Calculated properties

- TlNdVN3 (P4/nmm), no spin: r2SCAN meta-GGA mean atomic volume 16 Å3/atom
- Ca3Ru2O7 (Cmc21): r2SCAN meta-GGA mean atomic volume 12 Å3/atom
- monoclinic Ag2GeRuSiS5 (Cc, #9), nonmagnetic calculation: r2SCAN+rVV10 mean atomic volume 18 Å3/atom
- Cu2MoO5 (P21/c): r2SCAN+U mean atomic volume 13 Å3/atom